Computed values

formula; symmetry; functional; result
strontium iron aluminum oxide SrFeAlO4; I-4, #82; r2SCAN+U; net magnetization 0.00 μ_B/atom
Y2RuGa3 intermetallic; R-3m, #166; r²SCAN; "C11 171 GPa; C12 73.3 GPa; C13 72.9 GPa; C33 202 GPa; C44 74.8 GPa; C14 3.5 GPa"
C17H14O3S2; P-1, #2; r2SCAN+rVV10; splitting of the top two valence bands 0.00 eV
P4ON6; Pc; r²SCAN; conduction-band effective mass 0.97 m0
tribarium tungstate; Fm-3m, #225; r²SCAN; "energy above the convex hull 106 meV atom⁻¹; E_coh per atom 5.95 eV/atom; mass per unit volume 6.62 g/cm3; ΔHf (incl. SOC) -2.829 eV/atom"
lanthanum silver gold germanide La2AgAu3Ge4; P-4m2, #115; r²SCAN; "Au 5d PDOS per atom integrated over occupied states 9.5; barycentre of the filled part of the Au 5d band referenced to the Fermi energy -5.46 eV; Ge 4s PDOS per atom integrated over occupied states 1.5; barycentre of the filled part of the Ge 4s band referenced to the Fermi energy -8.69 eV; Ge 4p PDOS per atom integrated over occupied states 3.0; barycentre of the filled part of the Ge 4p band referenced to the Fermi energy -3.36 eV"
Sr3S5H4; P-3m1, #164; r2SCAN+rVV10; "energy above the convex hull 57 meV atom⁻¹; E_coh per atom 3.83 eV/atom; mass per unit volume 2.60 g/cm3"
hafnium cobalt phosphide Hf3Co6P5; Pmmn, #59; r²SCAN; "average Bader volume of Hf 12.4 Å³; average Bader volume of Co 10.8 Å³; average Bader volume of P 14.9 Å³"